{"formula": "ordered In0.8Ga0.2N", "sg": "#44", "case": "(100) facet, 3.4 Å thick", "xc": "r²SCAN", "surface energy [J/m2]": 1.28}
{"formula": "Ag3Au", "sg": "#12", "case": "(010) facet, 8.6 Å thick", "xc": "GGA-PBEsol", "surface energy [J/m2]": 1.21}
{"formula": "CsC2N5", "sg": "#15", "case": "(001) facet, 12.0 Å thick", "xc": "GGA-PBEsol", "surface energy [J/m2]": 0.05}
{"formula": "Bi2Sn2Ca", "sg": "#166", "case": "(0001) facet, 8.9 Å thick", "xc": "r²SCAN", "surface energy [J/m2]": 0.25}
{"formula": "SrBaPBr", "sg": "#160", "case": "(11-20) facet, 9.0 Å thick", "xc": "PET-OMat-S+D3(BJ) (machine-learned potential)", "surface energy [J/m2]": 0.71}
{"formula": "Zr2O", "sg": "P42/mnm", "case": "(001) surface, 8.1 Å film", "xc": "SevenNet-0 (machine-learned potential)", "surface energy [J/m2]": 1.41}
{"formula": "Ni8Co3Fe", "sg": "#162", "case": "(10-10) facet, 11.0 Å thick", "xc": "PET-OMat-S (machine-learned potential)", "surface energy [J/m2]": 2.50}
{"formula": "CdHg2Zn2Te5", "sg": "I-4m2", "case": "(100) surface, 8.9 Å film", "xc": "GGA-PBEsol", "surface energy [J/m2]": 0.24}
{"formula": "Al4Co2Ru3Nb", "sg": "#99", "case": "(110) facet, 8.5 Å thick", "xc": "r²SCAN", "remark": "doubtful: the cells may be in different spin or electronic states, so their differences needn't come from the stated change", "surface energy [J/m2]": 2.24}
{"formula": "La4PdNi", "sg": "P4/mcc", "case": "(101) surface, 9.5 Å film", "xc": "GGA-PBEsol", "surface energy [J/m2]": 0.90}
{"formula": "PdTiGe", "sg": "#187", "case": "(11-20) facet, 10.6 Å thick", "xc": "r2SCAN+rVV10", "remark": "doubtful: it includes the strain energy of another functional's geometry", "surface energy [J/m2]": 2.01}
{"formula": "FeIrCo4", "sg": "Pmmm", "case": "(110) surface, 8.2 Å film", "xc": "OFR2", "remark": "not the ground state; doubtful: it includes the strain energy of another functional's geometry", "surface energy [J/m2]": 2.25}